Σ5 (001) twist grain boundary in bcc Ta | DFT-r2SCAN (remark: not checked against measurements) | work of separation to the crystal's plain, relaxed faces: 4.09 J/m² | work of cleaving the perfect crystal on the boundary's planes: 5.34 J/m²
Σ19 (331)[1-10] symmetric tilt grain boundary in rock-salt TaC | DFT-r2SCAN (remark: not checked against measurements) | work of separation to the crystal's plain, relaxed faces: 5.26 J/m² | work of cleaving the perfect crystal on the boundary's planes: 7.25 J/m²
Σ9 (552)/(1̄1̄2) asymmetric tilt CSL boundary about the [11̄0] axis in fcc Al | DFT-r2SCAN (remark: not checked against measurements) | work of separation to the crystal's plain, relaxed faces: 1.55 J/m² | work of cleaving the perfect crystal on the boundary's planes: 2.16 J/m²
the (11-21)[1-100] symmetric tilt grain boundary in hcp Zr | DFT-r2SCAN (remark: not checked against measurements; r2SCAN puts another bulk phase lower) | work of separation to the crystal's plain, relaxed faces: 3.42 J/m²
Σ15 (5-12)[11-2] symmetric tilt grain boundary in bcc Nb | DFT-r2SCAN (remark: not checked against measurements) | work of separation to the crystal's plain, relaxed faces: 3.76 J/m² | work of cleaving the perfect crystal on the boundary's planes: 5.01 J/m²
Σ55 (9-52)[11-2] symmetric tilt grain boundary in fcc Ir | DFT-r2SCAN (remark: not checked against measurements) | work of separation to the crystal's plain, relaxed faces: 4.57 J/m² | work of cleaving the perfect crystal on the boundary's planes: 6.45 J/m²
(213̄4) twin boundary of hexagonal close-packed Re | DFT-r2SCAN (remark: not checked against measurements) | work of separation to the crystal's plain, relaxed faces: 5.85 J/m² | work of cleaving the perfect crystal on the boundary's planes: 7.47 J/m²
the (31-44) twin boundary in hcp Hf | DFT-r2SCAN (remark: not checked against measurements; may depend on the cell's size) | work of separation to the crystal's plain, relaxed faces: 3.17 J/m²
Σ3 (557̄)_1/(1̄1̄3)_2 ATGB (rotation axis [11̄0]) in diamond-cubic Ge | DFT-r2SCAN (remark: not checked against measurements; a lower structure may exist; may depend on the cell's size) | work of separation to the crystal's plain, relaxed faces: 2.01 J/m²
Σ21 coincidence site lattice (541)[1̄11] symmetric tilt boundary in face-centred cubic Ag | DFT-r2SCAN (remark: not checked against measurements; may depend on the cell's size) | work of separation to the crystal's plain, relaxed faces: 1.69 J/m²
(10-13)[1-210] symmetric tilt grain boundary in AlB2-type TiB2 | DFT-r2SCAN (remark: not checked against measurements) | work of separation to the crystal's plain, relaxed faces: 5.27 J/m² | work of cleaving the perfect crystal on the boundary's planes: 7.96 J/m²
Σ27 (115)[1-10] symmetric tilt grain boundary in rock-salt MgO | DFT-r2SCAN (remark: not checked against measurements) | work of separation to the crystal's plain, relaxed faces: 2.89 J/m² | work of cleaving the perfect crystal on the boundary's planes: 5.14 J/m²
the (31-41) twin boundary in WC-type TaN | DFT-r2SCAN (remark: not checked against measurements) | work of separation to the crystal's plain, relaxed faces: 3.37 J/m² | work of cleaving the perfect crystal on the boundary's planes: 6.56 J/m²
the Σ37 (610)[001] symmetric tilt grain boundary in bcc W | DFT-r2SCAN (remark: not checked against measurements) | work of separation to the crystal's plain, relaxed faces: 6.16 J/m² | work of cleaving the perfect crystal on the boundary's planes: 8.56 J/m²
Σ13 (510)[001] symmetric tilt grain boundary in diamond-cubic C | DFT-r2SCAN (remark: not checked against measurements; a lower structure may exist) | work of separation to the crystal's plain, relaxed faces: 6.83 J/m²
Σ11 (110) twist grain boundary in fcc Cu | DFT-r2SCAN (remark: not checked against measurements) | work of separation to the crystal's plain, relaxed faces: 2.75 J/m² | work of cleaving the perfect crystal on the boundary's planes: 3.70 J/m²
Σ37 (610)[001] symmetric tilt grain boundary in fcc Au | DFT-r2SCAN (remark: not checked against measurements; a lower structure may exist) | work of separation to the crystal's plain, relaxed faces: 1.78 J/m²
Σ13 (111) twist grain boundary in fcc Rh | DFT-r2SCAN (remark: not checked against measurements) | work of separation to the crystal's plain, relaxed faces: 3.83 J/m² | work of cleaving the perfect crystal on the boundary's planes: 4.51 J/m²
(213̄1) twin boundary of hexagonal close-packed Os | DFT-r2SCAN (remark: not checked against measurements) | work of separation to the crystal's plain, relaxed faces: 6.08 J/m² | work of cleaving the perfect crystal on the boundary's planes: 8.42 J/m²
Σ17 (410)[001] symmetric tilt grain boundary in rutile TiO2 | DFT-r2SCAN (remark: not checked against measurements; may depend on the cell's size) | work of separation to the crystal's plain, relaxed faces: 1.25 J/m²
β-Sn (552)[11̄0] symmetric tilt grain boundary | DFT-r2SCAN (remark: not checked against measurements; r2SCAN puts another bulk phase lower; may depend on the cell's size; the boundary is a wide layer) | work of separation to the crystal's plain, relaxed faces: 0.81 J/m²
WC(202̄3) twin GB (WC prototype) | DFT-r2SCAN (remark: not checked against measurements) | work of separation to the crystal's plain, relaxed faces: 5.54 J/m² | work of cleaving the perfect crystal on the boundary's planes: 8.89 J/m²
the Σ11 (332)[1-10] symmetric tilt grain boundary in rock-salt TiC | DFT-r2SCAN (remark: not checked against measurements) | work of separation to the crystal's plain, relaxed faces: 7.82 J/m² | work of cleaving the perfect crystal on the boundary's planes: 10.24 J/m²
(213̄3) twin boundary in WC-type MoP | DFT-r2SCAN (remark: not checked against measurements) | work of separation to the crystal's plain, relaxed faces: 2.75 J/m² | work of cleaving the perfect crystal on the boundary's planes: 4.33 J/m²